* lead(II) titanate in R3m, in the unit cell of BaTiO3: MACE-MPA-0 (machine-learned potential) elastic constant C11 185.9 GPa, elastic constant C12 61.61 GPa, elastic constant C13 20.14 GPa, elastic constant C33 146.7 GPa, elastic constant C44 -54.74 GPa
* Ga5AlP2As4 in R3, P = 4 GPa: HSE06@PBE calculated smallest direct gap 1.822 eV
* yavapaiite-type BaGeP2O8 in C2/m, -3% uniaxial strain along [100]: PBEsol calculated band gap 4.48 eV
* MgHgZnS3 in P3m1, biaxial ε∥ = -1.6%, (0001) plane: PBEsol lattice constant a 3.907 Å, lattice constant c 9.945 Å, density 4.881 g/cm³, mean distance to the nearest neighbour 2.391 Å, shortest distance from Mg to its first shell of neighbours 2.418 Å, longest distance from Mg to its first shell of neighbours 2.430 Å